LiPF6 in R3 by HSE06 hybrid DFT -> calculated VBM–CBM gap 10.7 eV
W3Mn3Be2B in P-62m by a learned potential, on a structure that the potential relaxed and DFT didn't -> V_MLIP (MLIP-relaxed geometry, not DFT-relaxed) 10.91 Å3/atom, E_f (MLIP energy and geometry, not DFT-relaxed) -0.198 eV/atom, MLIP energy above competing phases (MLIP-relaxed structure, no DFT relaxation) 2 meV per atom
Sr2CoIrO6 in I4/m by r2SCAN meta-GGA -> E_f -2.0 eV/atom
CuMg2O2Cl2 in I4/mmm by r2SCAN linear response, Monte Carlo -> Néel temperature from linear-response theory 286 K
Na2Mn(SO4)F2 in C2/c, element: Na by r2SCAN meta-GGA -> mean binding energy of sodium in the compound 4.26 eV/atom, average open-circuit voltage (OCV) for full sodium removal 4.26 V, volume expansion on Na insertion, relative to the empty host 27.3 %, energy above competing phases after complete Na removal 86 meV per atom, theoretical specific energy as a cathode material for sodium batteries 971 Wh/kg
BaBeF4 in I41/a by HSE06 hybrid DFT -> calculated VBM–CBM gap 9.8 eV
chalcopyrite MnSiP2 by r2SCAN+rVV10 -> E_f -0.4 eV/atom
AgTi(PO4)2 in C2/m by r2SCAN meta-GGA -> calculated VBM–CBM gap 0.5 eV
Cs6HgBi2 in Fm-3m by DFT (PBE) -> volumetric mass density 4.45 g cm⁻³, energy above the lowest-energy combination of other phases 262 meV per atom, cohesive energy Ec 1.14 eV/atom, density of states at the Fermi level 1.32 per eV per atom
AgHgTeI in Pmma by r2SCAN+rVV10 -> net magnetic moment μ 0.0 μB/atom
K2Ti6O13 in C2/m by r2SCAN+rVV10 -> mean atomic volume 14 Å3/atom
ScBC3 in Pbam by DFT (PBE) -> E_f -0.3 eV/atom
NaAlSiS4 in I-4 by an optimally tuned hybrid -> calculated VBM–CBM gap 6.2 eV
Ta2WRh in Fm-3m by the learned potential PET-MAD, at its own relaxed structure and not DFT's -> MLIP-relaxed volume 16.29 Å3/atom, MLIP formation energy -0.261 eV/atom, machine-learning force field (MLFF) energy above rival phases 23 meV per atom
inverse spinel FeGa2O4 in Imma by r2SCAN+rVV10 -> largest local moment 3.39 μB, magnetization 0.00 T, magnitude of the spin polarization at the Fermi level 0.0 %, lowest energy among non-FM spin configurations, referenced to FM -28 meV per magnetic atom
Ca3Fe2O6 in I4/mmm by r2SCAN+U -> E_f -2.6 eV/atom
K3OBr in Pm-3m by r2SCAN meta-GGA -> E_f -1.5 eV/atom
ZnMn4S5 in P3m1 by r2SCAN+rVV10 -> largest local moment 4.11 μB, magnetization 0.00 T, lowest energy among non-FM spin configurations, referenced to FM -189 meV per magnetic atom
Ra2AgReO6 in Fm-3m by r2SCAN meta-GGA -> ε∞ (r2SCAN) 4.95
SbSI3Cl6 in R-3m by r2SCAN+D4 -> volumetric mass density 3.49 g cm⁻³, energy above the lowest-energy combination of other phases 144 meV per atom
L10 FeNi in P4/mmm, transition: Curie by PBE force theorem -> θCW (magnetic force theorem) 1557 K, magnon bandwidth from the magnetic force theorem 351 meV, spin-wave stiffness constant (magnetic force theorem) 546 meV Å²; vs experiment: Fe0.5Ni0.5 (alloy, Fm-3m): spin-wave stiffness 200 meV Å² (293 K)
Li3AlP2 in Ibam by G0W0 with the Wannier-Mott model (from r2SCAN) (remark: with the Wannier-Mott model standing in for that equation, estimated for the indirect exciton, with the direct one at 2.83 eV) -> calculated G0W0+BSE optical gap 2.57 eV; vs experiment: Li3AlP2 (orthorhombic, Cmce): band gap 2.75 eV (approximate value)
MgZnO2 in Pna21 by DFT (PBE) -> net magnetic moment μ 0.0 μB/atom
Ca2Mg2Pd6Pt3Al6 in R-3m by DFT (PBE) -> net magnetic moment μ 0.0 μB/atom